First-principles data

r²SCAN run on Ru at the fcc Ir Σ9 (221)[1-10] symmetric tilt GB, solute at the Ir site with the most free volume, 1 atom per 0.89 nm² (remark: this method missed its lab check) finished: dopant or impurity segregation energy, bulk Ir substitutional site as zero (negative if trapped) = 0.09 eV
r²SCAN run on In-Ga-Zn oxide (amorphous, 5:1:3 metal atomic ratio), O atom (bonded to 1 In and 3 Zn; 3.32 Å from the defect) at an O vacancy holding one H (charge +1; as H on metal; the missing O was bonded to 2 In and 2 Zn; nearest metals Zn at 1.8 Å, In at 2.2 Å, In at 2.2 Å, Zn at 2.9 Å and Zn at 3.5 Å) (remark: such values missed their lab check; a learned potential made the glass) finished: ¹⁷O QCC (C_Q) = -0.68 MHz, electric-field-gradient (EFG) asymmetry η = 0.77
RPBE on rescaled r2SCAN geometries (VASP) run on Au (space group Fm-3m), La on Au's site at the intrinsic stacking fault on (111) (remark: not checked against measurements) finished: E_seg at the site nearest the fault plane, negative for binding = -0.105 eV
HISS + transition-state theory with r2SCAN prefactors run on H at an interstitial site in amorphous In-Ga-Zn oxide (In:Ga:Zn = 1:4:1 at. ratio), sample-averaged (remark: a learned potential made the glass; the activation energy is too high, to judge by measurements) finished: common logarithm of the defect's diffusion coefficient in cm² s⁻¹, charge state +1, 100 °C = -21.2, common logarithm of the defect's diffusion coefficient in cm² s⁻¹, charge state +1, 200 °C = -17.0